In4Se3S2 (space group C2/m) by DFT (LDA) (remark: doubtful: it includes the strain energy of another functional's geometry) => enthalpy of formation -0.5 eV per atom
Ge9Si (space group I-4) by optB86b-vdW => enthalpy of formation 0.0 eV per atom
WNi2 (space group Immm) by LAK (remark: doubtful: it includes the strain energy of another functional's geometry) => enthalpy of formation 0.1 eV per atom
Cu2AgZn (space group P4/mmm) by AM05 => enthalpy of formation 0.0 eV per atom